Computed values

Within HSEsol, the (010) surface of ScAlTa2O8 (Cmmm) (10.1 Å film) (remark: doubtful: it includes the strain energy of another functional's geometry) is found to have a γ_surf of 0.60 J m⁻².
The (010) surface of RbTlAu2I4 (I222) (8.5 Å film) was studied in DFT (PBEsol), where its γ_surf equals 0.08 J m⁻².